Computed values

compound & symmetry & case & method & remark & result \\
\hline
amorphous InGaZnO_x (In/Ga/Zn molar ratio 1/4/1) & - & O atom (neighbours Ga at 1.83 Å (which has 4 O), Ga at 1.87 Å (4 O), Ga at 2.02 Å (6 O); 3.39 Å from the defect) at an O vacancy (charge +2; the missing O was bonded to 1 In and 2 Ga; nearest metals Ga at 2.6 Å, In at 2.7 Å, Ga at 3.1 Å, Ga at 3.3 Å and Zn at 3.4 Å), broadening of 1 eV, energy axis shifted so the ZnO peak matches experiment & r2SCAN with a full core hole & not checked against measurements; a learned potential made the glass; includes a lasting rearrangement of the glass & peak cross-section of the O K-edge absorption (1st of 2 peaks) 1.32 Mb; peak cross-section of the O K-edge absorption (2nd of 2 peaks) 1.01 Mb \\
Aurivillius-phase SrBi2Ta2O9 & Cmc21 & interstitial Mn & DFT-HSE06 & a lower state may be missing; this method missed its lab check on levels & zero phonon line (electron capture at charge +4) 2.37 eV; relaxation energy (electron capture at charge +4) 1.24 eV; mean phonon energy (electron capture at charge +4) 83 meV; classical barrier to nonradiative capture (electron capture at charge +4) 0.26 eV; emission peak if radiative (electron capture at charge +4) 1.13 eV; emission width at 300 K (electron capture at charge +4) 0.79 eV \\
α-cristobalite SiO2(101) surface with 4.9 single silanol groups per nm² & - & band of the torsion of OH bonded to Si (mixed with the bend of SeH bonded to Hf; one mode per cell) at the reacting site after the step O-HfCl3* + H2Se → O-HfCl2(SeH)* + HCl (earlier: HfCl4 binds at O-H and loses Cl as HCl), slab model with a cell area of 1.6 nm² & rev-vdW-DF2 & such values missed their lab check in r2SCAN+rVV10; the product may have lower forms; less sure, as it couples to atoms that were held & harmonic wavenumber 568 cm-1 \\
inverse spinel zinc orthostannate & P4_122 & As in an interstitial position (As_i) & DFT-r2SCAN & - & Bader charge of the As atom (defect charge +3) 1.78 e; Bader charge of the As atom (defect charge +1) 0.92 e \\
diamond(111), with one H on each top C atom & - & etch step (*C)3CH + F(g) → (*C)3C• + HF(g) (F• taking H), 0.88 nm² cell & r2SCAN+rVV10 & not checked against measurements; its electronic state is in doubt; the gas has taken charge in one state, which semilocal DFT tends to put too low & adsorption energy before reaction (negative if bound) -1.60 eV \\
ZrC (zirconium carbide) & Fm-3m & Ag in an interstitial position (Ag_i) & optB86b-vdW on r2SCAN geometries & not checked against measurements; it pushes an atom of C off its site & solution energy (against bulk Ag) 7.13 eV \\
Al(CH3)3_ad → Al(CH3)2_ad + CH3_ad on Ti-precovered Al3Ti(110) (Al-term., 17.9 Ti_ad/nm²) & - & periodic surface cell of 1.4 square nanometres & harmonic transition-state theory on RPBE//rev-vdW-DF2 & the surface itself rearranges; the program warned about an electronic state; no saddle was found on the path & log10 of the reaction probability per collision from the gas (300 °C) 0.0 \\
the aqueous cleavage of the Si-N bond of SiF2-NH in the ring SiF2NH(SiH2NH)2 (a cluster model of silicon nitride) by HF with H3O⁺ & - & 3 further explicit waters, etchant at 1 mol/L, its parts already together, associative path & B3LYP-D4/C-PCM & this method missed its lab check; ωB97M-V's Si-N barriers are far below those from measured etch rates & Gibbs energy rise at 25 °C (between the two points that set ωB97M-V's barrier) 30.4 kJ/mol \\
HfO2 (hafnium oxide) & Pca2_1 & complex formed by substitutional Ti on the Hf site and substitutional Zr on the Hf site (TiHf–ZrHf), charge +1, spin 1/2, about C1 symmetry, nucleus: O with 3 Hf at 2.05 to 2.15 Å, 2.71 Å from the atom with the most spin & r2SCAN on HSE06 geometries & a lower, rearranged state exists; the electron may be partly the host's own & quadrupole coupling eQVzz/h of ¹⁷O 0.85 MHz; net spin on the atom (in its Voronoi cell) 0.051 electrons \\
α-alumina & - & substitutional Mo on the Al site (MoAl), charge 0, spin 3/2, about C3 symmetry, nucleus: Al with 6 O at 1.84 to 2.02 Å, 2.7 Å from the atom with the most spin & DD-PBE0 on HSE06 geometries & the isotropic part lacks core polarization & isotropic ²⁷Al hyperfine coupling a -2.44 MHz; axial ²⁷Al hyperfine coupling b (A∥ = a + 2b) 0.72 MHz \\
amorphous In-Ga-O with In:Ga = 3:1 & - & In atom (bonded to 5 O; to 6 O without the defect; 2.88 Å from the defect) at interstitial H (charge -1; as H on metal; nearest metals In at 1.8 Å, In at 1.9 Å, In at 2.9 Å, In at 3.2 Å and In at 3.3 Å) & DFT-r2SCAN & not checked against measurements; a learned potential made the glass; usually not the lowest form at this charge; without the cell's charged background, about 0.2 eV higher per unit of positive charge; with the core hole its sign may differ & initial-state In 1s binding-energy shift (relative to its element's mean in the defect-free film) 0.15 eV; initial-state In 1s binding-energy shift (relative to the same atom without the defect) 0.11 eV \\
hydroxylated (-111) face of monoclinic-phase ZrO2 bearing 4.5 bridging OH groups per square nanometer & - & surface Zr atom (bonded to 6 O, and to C of the adsorbate; 1.2 Å below the adsorbate-free surface's top heavy atom) beside intact adsorbed MgCp2, coverage 0.75 × 10¹⁴ cm⁻² & r2SCAN+rVV10 & partly dissociated, with a bond stretched by over 18%; a bond of the surface opens & shortest bond length Zr-O 2.05 Å; longest bond length Zr-O 2.25 Å; bond length Zr-C (to the adsorbate) 2.68 Å \\
monoclinic-phase Hf0.5Zr0.5O2 (P21/c) with 6.25% of anion sites occupied by Se & - & 0 GPa, Hf16Zr16O60Se4 quasirandom supercell, single configuration & HSE06 on r2SCAN+rVV10 geometries & not checked against measurements & computed band gap (counting any defect levels) 2.74 eV \\
amorphous In-Ga-O with In:Ga = 1:2 & - & O atom (bonded to 2 In and 1 Ga; 2.86 Å from the defect) at interstitial H (charge -1; as H on metal; nearest metals Ga at 1.7 Å, In at 1.9 Å, In at 2.4 Å, Ga at 2.9 Å and Ga at 3.4 Å) & DFT-r2SCAN & such values missed their lab check; a learned potential made the glass; usually not the lowest form at this charge & quadrupole coupling C_Q of ¹⁷O 4.96 MHz; field-gradient asymmetry η 0.35 \\
wurtzite AlN & P63mc & Ge on Al's site next to Si on Al's site, charge -1, spin 1/2, about Cs symmetry, nucleus: Al with 4 N at 1.87 to 1.90 Å, 5.12 Å from the atom with the most spin, mean of 2 alike & DFT-HSE06 & this charge is never the stable one; the isotropic part lacks core polarization & principal ²⁷Al hyperfine value (smallest in size) 16.5 MHz; principal ²⁷Al hyperfine value (middle in size) 16.6 MHz; principal ²⁷Al hyperfine value (largest in size) 19.8 MHz \\
beta-gallium oxide & C2/m & complex formed by substitutional N on the O site and a Ga vacancy (NO–VGa), 4 O around the Ga site (mean 1.84 Å) and 3 Ga around the O site (mean 1.87 Å), M = 1 μ_B for charge +1, 2 μ_B for charge 0, charge +1 in its metastable form & DFT-r2SCAN & it has rearranged away from the named sites; the same atoms are lower as another defect; one charge is never the lowest (negative U); such values missed their lab check & relaxation energy (charge +1, from the geometry of charge 0) 1.70 eV \\
amorphous In-Ga-O with In:Ga = 2:1 & - & O atom (bonded to 3 In and 1 Ga at 1.92 to 2.24 Å), sample 3, generated by quenching, no defect introduced & LAK on r2SCAN geometries & such values missed their lab check; a learned potential made the glass & quadrupole coupling C_Q of ¹⁷O 2.03 MHz \\
reaction Al(acac)I* → AlI* + acac* on Al/Cu-terminated η2-CuAl(001) (axes b < c < a) & - & acac: acetylacetonate & optB88-vdW//rev-vdW-DF2 & this method puts whole depositions too far uphill & reaction energy (each species adsorbed separately) 1.05 eV \\
the aqueous cleavage of the Ge-O bond of Ge(GeH3)3-OGeH3 (a cluster model of germanium's native oxide) by HCl & - & 3 further explicit waters, etchant at 1 mol/L, its parts already together, associative path & LC-ωPBE-D3(BJ)/SMD//B3LYP-D4 & this method missed its lab check; no saddle was found, so a constrained structure stands in for it & Gibbs energy of the first transition state relative to the separated reactants (Ge-Cl forms, 25 °C) 26.2 kJ/mol; Gibbs energy of the second transition state relative to the separated reactants (Ge-O breaks, 25 °C) -7.7 kJ/mol \\
wurtzite gallium nitride & P6_3mc & complex formed by substitutional Be on the Ga site and substitutional F on the N site (BeGa–FN), most favourable atomic arrangement for each defect charge & DD-r2SCAN & not checked against measurements & transition level above valence band (+1/-1) 3.34 eV; pressure coefficient of the transition level's height above the valence band (+1/-1) -2 meV/GPa; pressure coefficient of the transition level's depth below the conduction band (+1/-1) 40 meV/GPa \\
the reaction MoOCl4* → MoCl4* + O* on Mo(110) precovered with 14.3 Zn per nm² & - & 1.12 nm² cell & RPBE//rev-vdW-DF2 & only an estimate, as no saddle converged; it binds differently on the clean surface & energy of the transition state less that on the clean surface, both relative to the gas 4.51 eV \\
Ir_i in amorphous GeSe2 & - & q = 0, ensemble mean over amorphous models, lowest-energy site in each & PBEsol on r2SCAN geometries & not checked against measurements; a learned potential made the glass; the guest binds to a flaw of the glass in some cells & solution energy (against bulk Ir) -0.44 eV; solution energy (against a free Ir atom) -8.81 eV \\
Zn replacing Si near the interface of an amorphous SiO2 layer on amorphous InGaZnO4 & - & at a depth of 5.3 Å in amorphous SiO2 from interface 1, 4-fold coordinated by O & TASK & one site in one model; involves a charge at which the stack's own anions bond to each other; the same calculation in HSE06 missed its lab check & effective correlation energy U (charge -1) 0.76 eV \\
H-modified Al(111) (1.2 H nm⁻² added to the bare surface) & - & recoil ejection of AlH from the surface, kick along the outward normal to the group AlH as a whole, which has 9 Al-Al and 2 H-Al bonds to the surface and whose Al lies 0.86 Å below the highest atom, 0.83 nm² cell at 0 K & DFT-r2SCAN & - & mean length of its Al-Al bonds to the surface (before the kick) 2.85 Å; mean length of its H-Al bonds to the surface (before the kick) 1.89 Å; total Bader charge of the group (before the kick) -0.66 e; Bader charge of the kicked Al (before the kick) 0.32 e; mean Bader charge of the Al bonded to it (before the kick) 0.08 e \\